Calculated properties

| Crystal | Case | Theory | Remark | Energy of solution per Ba ion, rock-salt BaO taken up, monoclinic HfO<sub>2</sub> given off [eV per Ba] |
|---|---|---|---|---|
| a free-standing (001) film of 6 cation layers cut from polar orthorhombic (Pca21) Hf0.5Zr0.5O2 | polar axis c, Hf and Zr in alternate planes, 1×2 cell, with 2 × (OH⁻ added on the positive face and H⁺ added on the negative face), doped with 1 Ba for Hf and 1 O vacancy per 53 Å² cell, dopants in the outermost cation layer at the polarization's negative face | r²SCAN+rVV10 | not checked against measurements | -2.094 |